First-principles data

At the revTPSS level, GaCuNiSc in #216 shows a net spin moment of 0.00 μB/atom.

At the r2SCAN level, Fe₅SiB₂ in #140 shows a V/N of 9.9 Å³/atom.